CaPbMn2O6 in Pmc21, #26; r2SCAN+U; highest magnetic moment on any atom: 2.93 μB; magnetic polarization J: 0.63 T; magnitude of the spin polarization at the Fermi level: 100 %; energy gain of the FM state over the most stable alternative spin configuration: 38 meV per magnetic atom
CuGa2Si2N5 in Cc, #9; DFT (r2SCAN); theoretical E_gap: 1.64 eV
CrSeAt in Pmmn; hybrid DFT (HSE06); theoretical direct gap Eg^dir: 0.74 eV
MgMn3Ni4Sb4 in P-43m; DFT (r2SCAN); average volume per atom: 17.4 Å3/atom
Al2Si2O7 in P-1; DFT (r2SCAN); incompressibility: 264 GPa
MnMoN2 in Pbcm; DFT (r2SCAN); ΔHf: -0.64 eV per atom
LiCuMgSnSe4 in I-4, #82; r2SCAN+rVV10; density: 4.51 g/cm^3; E_coh: 3.57 eV per atom
1T-Sc2CCl2; DFT (r2SCAN); net spin moment: 0.00 μB/atom
CaPd3Ti4O12 in Im-3, #204; DFT (r2SCAN); shear modulus: 107 GPa; Young's modulus of elasticity: 279 GPa
Ag2RhHfO5 in P21, #4; the learned potential PET-MAD, at its own relaxed structure and not DFT's; mean atomic volume of the MLFF-optimized structure: 12.74 Å3/atom; E_f (MLIP energies, MLIP-relaxed geometries): -1.567 eV per atom; MLIP energy above competing phases (MLIP-relaxed structures): 69 meV atom⁻¹
LaSc2N3 in Immm, #71; DFT (r2SCAN); average volume per atom: 14.2 Å3/atom
AlMoSiO5 in Pmc21, #26; hybrid DFT (HSE06); theoretical E_gap: 3.38 eV
ordered In0.5Al0.5S in P3m1, #156; optB86b-vdW; density: 3.42 g/cm^3; formation energy with respect to competing phases: 136 meV atom⁻¹
GdSc3O6 in R-3m; DFT (r2SCAN); net spin moment: 0.00 μB/atom
K5Ag4TbCu4F32 in P4, #75, start: r²SCAN; G0W0 from r2SCAN (remark: 4f levels left out); minimum direct G0W0 band gap (r2SCAN starting point): 5.44 eV; difference between the direct and fundamental band gaps (G0W0 from r2SCAN): 0.01 eV
Sn2Ge2Sb5 in R3m; r2SCAN+rVV10; average volume per atom: 29.9 Å3/atom
Al2CS in P-3m1, #164; diffusion Monte Carlo on cohesion (with LDA's fixed nodes); DMC cohesive energy: 5.17 eV per atom
Fe7(BF4)2F18 in P-1, #2; r2SCAN+U; shear modulus: 38 GPa; Young's modulus of elasticity: 76 GPa
TcSiO4 in Cmmm, #65; hybrid DFT (HSE06); theoretical E_gap: 2.32 eV
CrNi2Ga2 in P4/nmm, #129; DFT (r2SCAN); density: 8.40 g/cm^3; formation energy with respect to competing phases: 48 meV atom⁻¹; E_coh: 3.97 eV per atom; Fermi-level density of states: 0.40 per eV per atom
Sr2FeRuO6 in C2/m, #12; DFT (r2SCAN); theoretical E_gap: 1.01 eV
Sc7N in P63/mmc, #194; DFT (r2SCAN); average volume per atom: 21.4 Å3/atom
Ca2CuSe3 in P4/nmm; DFT (r2SCAN); ΔHf: -1.53 eV per atom
Te2SeO9 in P-3c1, (11-26) surface; r2SCAN+rVV10; specific surface energy: 1.23 J m⁻²
K5In7 in P4/mmm, #123; DFT (r2SCAN); density: 3.17 g/cm^3; formation energy with respect to competing phases: 92 meV atom⁻¹; E_coh: 1.93 eV per atom; Fermi-level density of states: 0.33 per eV per atom
AuCrS2 in P63/mmc, #194; hybrid DFT (HSE06); net spin moment: 0.00 μB/atom
Sc2Mn3Si in P63/mmc, #194; DFT (r2SCAN); shear modulus: 71 GPa; Young's modulus of elasticity: 164 GPa
InPaO4 in P21212, #18; DD-r2SCANH with spin-orbit coupling; theoretical E_gap: 5.15 eV
Sr2SbF in Cmcm, #63; DFT (r2SCAN); net spin moment: 0.00 μB/atom
Sr6(O2)7 in C2/m, #12; DFT (r2SCAN) (remark: the magnetic order is undecided); net spin moment: 0.05 μB/atom
LaYMgO4 in P21/c, #14; DFT (r2SCAN); average volume per atom: 13.5 Å3/atom
BeSnBi2 in I4/mmm, #139; r2SCAN+rVV10; average volume per atom: 26.1 Å3/atom